EV93 run on Cu5Al2Ga (#69) finished: density of states within about 0.4 eV of the Fermi level = 0.209 states/eV per atom
LDA run on BiSbSSe2 (#10) finished: energy of formation = -0.3 eV/atom
r2SCAN run on SrAuBi (#187) finished: energy of formation = -0.8 eV/atom
r2SCAN run on Pd3AgCu2 (P4/mmm), neutral Ag-on-Cu antisite, 24-atom cell finished: mean outward shift of the defect site's first shell of neighbours = 0.084 Å, largest shift of a host atom = 0.095 Å
r2SCAN-L run on Ag (Fm-3m), W substituting for Ag, 1 in 27 (remark: doubtful: it includes the strain energy of another functional's geometry) finished: substitution energy = 3.9 eV
r2SCAN run on SrSbS2I(110) surface (#11), 8.4 Å film (remark: doubtful: the cells may differ in a second way, such as a distortion that only some of them made, so their differences needn't come from the stated change) finished: calculated smallest direct gap = 2.501 eV
HSE06 run on YRuGa5 (#123), Fe substitutional on Ru (Fe_Ru), 1 in 4 finished: substitution energy = 2.4 eV
PBEsol run on Ti5Al3 (#69) finished: energy of formation = -0.3 eV/atom
r2SCAN run on SrRuP (P4/nmm), neutral P vacancy, 24-atom cell finished: density of states within about 0.4 eV of the Fermi level = 0.614 states/eV per atom
HSE06+D3 run on PNF2 (#36), As substitutional on P (As_P), 1 in 8 finished: lattice constant a = 8.576 Å, lattice constant b = 5.308 Å, lattice constant c = 4.984 Å, mean distance from the doped site to its 4 nearest neighbours = 1.695 Å, change in volume per atom = 1.781 %
SevenNet-l3i5 (machine-learned potential) run on CsRbO(11-20) surface (#160), 6.2 Å film finished: surface energy = 0.3 J/m2
r2SCAN run on Au3Ag2In2(100) surface (#12), 17.7 Å film finished: density of states within about 0.2 eV of the Fermi level = 0.306 states/eV per atom